First-principles data

We ran r²SCAN+rVV10 on atomic H adsorbed on bare α-quartz SiO2(0001), closed by siloxane bridges (surface coverage 0.70 /nm²) and found that its substrate deformation energy E_def,sub is 0.00 eV, its interaction energy of the strained adsorbate and surface in the distortion/interaction analysis is -0.05 eV, its nonlocal dispersion component of E_ads is -0.03 eV, its ΔZPVE upon adsorption is 0.02 eV and its highest harmonic vibrational frequency of the adsorbate is 190 cm⁻¹.

When gaseous TiCl2(NH3) (name: amminedichlorotitanium) is calculated with r²SCAN-D4//ωB97X-D3(BJ) (remark: not checked against measurements; a ground state's spin is unsure), the adiabatic electron affinity (EA_a) is 0.50 eV and the anion VDE is 0.52 eV.

We ran RPBE//r²SCAN+rVV10 on the etch step *HfCl2 + HCl(g) → *HfCl2-Cl + H (on 1 O) (HCl splitting its H-Cl bond) on chlorinated m-HfO₂(-111) with 2.3 terminal and 6.9 bridging Cl per nm² (at a site where one Hf atom starts bonded to O at 1.98, O at 2.03, O at 2.06, O at 2.17, O at 2.31, Cl at 2.42, Cl at 2.73 Å, 1.31 nm² cell) (remark: not checked against measurements; an adsorbed atom ends beneath the surface; includes the strain of a crowded layer; other bonds change too) and found that its energy change for the same dissociation on going from isolated reactants to the most stable product identified (whose bonding need not match the equation) is 1.07 eV.

We ran ωB97X-D3(BJ) on the transition state of the gas-phase abstraction Rh(Me-amd)(CO)2 + H → Rh(CH3NC(CH3)NCH2)(CO)2 + H2 (doublet path; Me-amd: N,N'-dimethylacetamidinate) and found that its breaking C–H bond length is 1.26 Å, its MBO of the breaking C–H bond is 0.62, its forming-bond distance r(H–H) is 1.07 Å and its Mayer bond order of the forming H-H bond is 0.34.

When an N atom (bonded to 3 C, and to Al of the surface) of intact adsorbed NMe3 on pristine α-Al₂O₃(0001) (at a coverage of 0.73/nm²) is calculated with PBEsol ΔSCF on r²SCAN+rVV10 geometries (remark: not checked against measurements), the core-level N 1s binding-energy shift (relative to N bonded to 3 C in gaseous NMe3) is 1.24 eV.

When Mg₃Ru₂ [#213] (crystal structure from r2SCAN) is calculated with r²SCAN + SOC + Boltzmann transport with a constant relaxation time (remark: the same calculation in r2SCAN missed its lab check on Hall coefficients for a constant mean free path; the mean Hall coefficient's sign depends on the scattering that is assumed), the initial slope dρ_H/dB of the ordinary Hall resistivity at 295 K (negative if electron-like) is -0.773 ×10⁻¹⁰ m³/C.

When an O vacancy with added 2 H near the interface of amorphous Al2O3 on amorphous InGaZn4O7 (5.2 Å into the amorphous Al2O3 from interface 1) is calculated with HISS (remark: one site in one model; a nearby site is lower; a lower state of another sort isn't counted; includes a wider rearrangement of the stack; a lower structure may be missing; the passivant doesn't stay bonded at the defect; an unsure charge correction; not checked against measurements), the energy required to remove 2 H as free atoms, with EF at the VBM of amorphous InGaZn₄O₇ is 10.55 eV and the total binding energy with respect to 2 isolated H atoms (positive = stable), Fermi level at the middle of the a-InGaZn₄O₇ band gap is 7.16 eV.

When Ca-Zr co-doped wurtzite GaN with 25% Ca and 25% Zr on the cation sites (0 GPa, Ga₂₄Ca₁₂Zr₁₂N₄₈ quasirandom supercell, single configuration, one polar domain) is calculated with LDA (remark: the same calculation in r2SCAN+rVV10 missed its lab check), the 33 component of the piezoelectric strain tensor d is 51.0 pm/V, the 31 component of the piezoelectric strain tensor d is -18.1 pm/V, the 15 component of the piezoelectric strain tensor d is -4.6 pm/V and the d33,f (clamped film, along c) is 20.04 pm/V.

When an As dangling bond (backed by one Al, one Ga and one In) with S in place of the As near the interface of Al2O3 on As-terminated In0.5Ga0.5As(001) (0.8 Å inside In₀.₅Ga₀.₅As from interface 2, where its bottom As-terminated (001) surface meets Al₂O₃) is calculated with HSE06 (remark: one site in one model; shallow levels aren't counted), the stable charge from the valence band maximum to the conduction band minimum of In₀.₅Ga₀.₅As is 0.00 e.

We ran ωB97M(2)//PBE0-D3(BJ) on the gas-phase reaction ZnMe2 + H2S → ZnMe(SH) + CH4 (remark: not checked against measurements) and found that its reaction enthalpy at 298 K is -109.7 kJ mol⁻¹.

When an antiparallel bilayer of GaSe-type AlTe on InSe in AbbA BaaB stacking (stacking notation starts at the bottom, capitals mark anions, common in-plane lattice imposed on the layers) is calculated with LDA (remark: not checked against measurements), the energy of the valence band top measured from the vacuum level above is -5.384 eV and the CBM vs. vacuum (top surface) is -4.289 eV.

We ran r²SCAN+rVV10 on a zero-bias (short-circuit) capacitor with W(110) contacts on both sides of a P21/c ZrO₂(001) layer (8 cation planes thick, clamped to the polar phase's lattice, twofold axis a along the polar phase's long axis, bcc W strained to fit the film, abrupt single-domain model, at the wider of its two interfaces) (remark: not checked against measurements; the film reconstructed here) and found that its d_int (last cation plane of the film to first plane of the electrode) is 2.62 Å, its out-of-plane buckling of the electrode's atomic layer adjacent to the film is 0.47 Å, its Bader charge summed over the near half of the electrode, per interface area is 1.91 e/nm², its average net Bader charge of the outermost O in the film is -1.26 e and its largest outward offset of the film's O from its terminal cation layer is 1.27 Å.